r²SCAN, of the electrons alone run on LiBF₄ (I4₁/amd) finished: refractive index (RI) = 1.373, birefringence magnitude = 0.010